* bare m-HfO2(001) surface, etch step *Hf + *OH + HF(g) → *Hf-F + H2O(g) (HF turning OH into H2O; once the site has reacted with 1 HF), 1.06 nm² surface cell: r2SCAN+rVV10 (remark: not checked against measurements; the surface is metastable, as it has a lower form) adsorption energy before reaction (negative if bound) -0.88 eV, reaction energy (from the separated reactants to the separated products) 1.06 eV, reaction energy (from the separated reactants to the separated products, at the best site found) -0.10 eV, reaction energy (from the separated reactants to the adsorbed products, before desorption) -0.87 eV
* amorphous Al2O3 with 7.2 F per nm², Si atom (bonded to 3 H and N) of intact adsorbed SiH3(NiPr2), coverage 0.90 per nm²: r2SCAN ΔSCF on r2SCAN+rVV10 geometries (remark: its lab check passed, but had no case like this; one small patch, and a learned potential made the glass; the surface is metastable, as it has a lower form; a bond of the surface opens) core-level Si 2p3/2 binding energy (from the vacuum level of the adsorbate-free surface, calibrated to one measured line) 107.79 eV
* Ga2O3 (C2/m), β-Ga2O3 structure type with b < c < a and β = 104°, under (001) biaxial tension, equal in-plane strains, zero out-of-plane normal stress: DFT-PBEsol mean in-plane true stress (at 0.8% biaxial strain) 2.62 GPa, mean in-plane true stress (at 2% biaxial strain) 6.49 GPa, mean in-plane true stress (at 4% biaxial strain) 12.5 GPa
* inward diffusion of Cl at the Al-terminated θ-CuAl2(001) surface, 1.4 Cl atoms/nm², from its most stable site up to 2.15 Å deep to that 2.15 to 4.3 Å deep: RPBE + harmonic transition-state theory on rescaled rev-vdW-DF2 geometries and vibrations (remark: not checked against measurements) log10 of the rate constant in s⁻¹ (200 °C) 5.9, log10 of the rate constant in s⁻¹ (300 °C) 7.1, log10 of the rate constant in s⁻¹ (400 °C) 7.9
* the reaction Al(C2H5)F2* → AlF2* + C2H5* on Al/Co-terminated CoAl(110): harmonic transition-state theory on r2SCAN+rVV10//rev-vdW-DF2 (remark: the same calculation in rev-vdW-DF2 missed its lab check on barriers; an earlier saddle may be higher; no saddle was found on the path; the slab's lower magnetic state isn't used) log10 of the forward rate constant in s⁻¹ (200 °C) 13.0, log10 of the forward rate constant in s⁻¹ (300 °C) 13.1, log10 of the forward rate constant in s⁻¹ (400 °C) 13.1, log10 of the backward rate constant in s⁻¹ (300 °C, per site at unit coverages) 9.0, log10 of the reaction probability per collision from the gas (300 °C) 0.0
* rutile TiO2 with 4 Ta for Ti and 1 Ti vacancy in 12 formula units, lowest arrangement found, stress-free, space group Pm: r2SCAN+rVV10 (remark: not checked against measurements; the rutile cell can't hold a distortion that may lower it) share of O in the valence band edge 0.98, share of Ti in the conduction band edge 0.92, share of O in the conduction band edge 0.05
* clean W(110), reaction BuSH → SBu* + H* (by S-H scission; BuSH = butanethiol), 1.13 nm² surface unit cell, gas-phase pressure of 10 Pa: transition-state theory on rev-vdW-DF2//r2SCAN+rVV10 (remark: this method missed its lab check on sticking probabilities; an upper limit; no saddle was found) log10 of the reaction probability per collision (250 °C) 0.0
* gas-phase reaction Al(C2H5)2(CH3O) → AlH(C2H5)2 + HCHO: r2SCAN-D4//PBE0-D3(BJ) (remark: the same calculation in ωB97M-V missed its lab check on main-group barriers; the saddle lies below the separated products) activation enthalpy at 298 K (one step) 179.4 kJ/mol